Simulation summary

Compound; Symmetry; Method; Bulk modulus [GPa]
ordered Ga0.75Al0.25Sb0.75As0.25; R3m; MACE-MPA-0 (machine-learned potential); 51